{"compound": "Ir", "space_group": "Fm-3m", "system": "in shear on (111) along [11-2], other stresses relaxed", "method": "r2SCAN meta-GGA", "distance between the Ir-Ir neighbours that the load stretches most (at 0% shear strain) [Å]": 2.718, "distance between the Ir-Ir neighbours that the load stretches most (at 1.4% shear strain) [Å]": 2.735, "distance between the Ir-Ir neighbours that the load stretches most (at 3.5% shear strain) [Å]": 2.763, "distance between the Ir-Ir neighbours that the load stretches most (at 7% shear strain) [Å]": 2.812, "distance between the Ir-Ir neighbours that the load stretches most (at 10.5% shear strain) [Å]": 2.866}